moissanite-6H (silicon carbide), (20$\bar{2}$3) face by r²SCAN+rVV10 (remark: may be polar) -> surface energy 3.79 J m-2 [experimental value: SiC (hexagonal, P63mc): mean surface energy 3 J/m²]
Al$_{3}$BC(0001) (No. 156) by r²SCAN -> surface energy 0.54 J m-2
cerium zinc zirconium nitride CeZnZr$_{3}$N$_{6}$ (No. 36), (001) face by r²SCAN (remark: may be polar) -> surface energy 1.26 J m-2
magnesium indium tin arsenide Mg$_{3}$In$_{2}$Sn$_{3}$As$_{8}$ (No. 111), (112) face by r²SCAN+rVV10 (remark: perhaps lowered by a distortion) -> surface energy 0.76 J m-2
Ba10CuB5N12 (P4/mmm), (110) surface plane by r²SCAN (remark: perhaps lowered by a distortion) -> surface energy 1.52 J m-2
NaSc6Hf7N14 (R-3), (2-1-13) surface by r²SCAN -> surface energy 1.81 J m-2
scandium tantalum carbide Sc$_{2}$Ta$_{3}$C$_{5}$ (No. 12), (101) face by r²SCAN -> surface energy 1.60 J m-2
nickel gallium antimonide Ni$_{2}$Ga$_{3}$Sb (No. 160), (01$\bar{1}$8) face, NSP calculation by r²SCAN -> surface energy 1.00 J m-2
Be$_{3}$TeSe$_{2}$(11$\bar{2}$0) (No. 156) by r²SCAN+rVV10 -> surface energy 0.56 J m-2
ordered Ta$_{0.25}$Nb$_{0.75}$N(40$\bar{4}$1) (No. 187) by r²SCAN -> surface energy 3.03 J m-2
titanium indium boride TiInB (No. 164), (0001) face by r²SCAN -> surface energy 0.33 J m-2
calcium lanthanum germanide CaLaGe$_{3}$ (No. 70), (011) face by r²SCAN -> surface energy 0.57 J m-2
barium titanium oxide Ba$_{2}$Ti$_{3}$O$_{8}$ (No. 65), (151) face by r²SCAN -> surface energy 1.00 J m-2
sulvanite-type copper tantalum selenide(110) by r²SCAN -> surface energy 0.60 J m-2
Ca$_{9}$Si$_{4}$O$_{16}$(O$_{2}$) (No. 4), (101) face by r²SCAN -> surface energy 1.10 J m-2
ordered TiSe$_{1.5}$S$_{0.5}$(01$\bar{1}$2) (No. 166) by r²SCAN -> surface energy 0.38 J m-2